Computed values

[r2SCAN+rVV10] CaBi2 [Cmcm]: E_f = -0.6 eV/atom
[r2SCAN+rVV10] RbCdIn₇ [P4/mmm]: E_f = -0.1 eV/atom
[r2SCAN] m-zirconium dioxide: E_f = -3.7 eV/atom; vs lab value: formation enthalpy = -1080 kJ/mol (monoclinic, 298 K)
[r2SCAN] strontium tellurite [Cc], NSP calculation: E_f = -2.1 eV/atom
[rev-vdW-DF2] SrPtN [P4₂/mmc]: E_f = -0.8 eV/atom
[r2SCAN+U] Li₇Cr₂O₆F₃ [C2/m]: E_f = -2.5 eV/atom
[r2SCAN] Ag₅AlO₂ [P3̄m1]: E_f = -1.1 eV/atom
[r2SCAN+rVV10] K₃Sn₃Sb₂As [Cmc2₁]: E_f = -0.5 eV/atom
[r2SCAN] ThAu₂P₂ [P3̄m1]: E_f = -0.7 eV/atom
[r2SCAN] antiperovskite Fe₃CuN: E_f = 0.0 eV/atom
[r2SCAN] SrCuAsN [P4/nmm]: E_f = -0.6 eV/atom
[HSE06] CsLiTe [P-6m2]: E_f = -1.1 eV/atom
[r2SCAN] Yb₂PdCu₂Zn₄ [C2/m]: E_f = -0.4 eV/atom
[r2SCAN] BeB₂S₄ [Pna2₁]: E_f = -0.6 eV/atom
[PBEsol] Na₇InS₃ [I4/mmm]: E_f = -0.9 eV/atom
[r2SCAN+rVV10] KAcS₂ [Fd3̄m]: E_f = -2.2 eV/atom
[r2SCAN] BaTaNF₄ [P4]: E_f = -3.2 eV/atom
[HSE06] YSnSbO₆ [P321]: E_f = -2.2 eV/atom
[r2SCAN] Sc₃Mg₅Cu₅Sn₈ [R3m]: E_f = -0.2 eV/atom
[r2SCAN+rVV10] In₃Sb₂Te₃ [R3̄m]: E_f = -0.1 eV/atom
[r2SCAN] YIr₂Al [R3̄m]: E_f = -1.0 eV/atom
[r2SCAN] Rb2MoO2F4 [Ama2]: E_f = -2.8 eV/atom
[PBEsol] Sr₂RhHg [Fm3̄m]: E_f = -0.3 eV/atom
[r2SCAN] Mn₂Cu₄InSn [R3̄m]: E_f = 0.0 eV/atom